DFT results

Within rev-vdW-DF2, the reaction HfCpCl3* + H* → HfCl3* + CpH* on Hf/N-terminated HfN(100) (remark: the saddle is only one stage's, and another may be higher; DFT didn't follow the whole path) is found to have a length of the breaking Hf-C bond in the transition state of 2.25 Å, a C-H bond length in the transition state (forming bond) of 1.73 Å, a rigid-slab imaginary frequency at the first-order saddle point, given as a positive number of 894 cm-1, a q_ads(TS), net Bader charge of -1.26 e and a zero-point vibrational energy correction to the forward reaction barrier of -0.09 eV.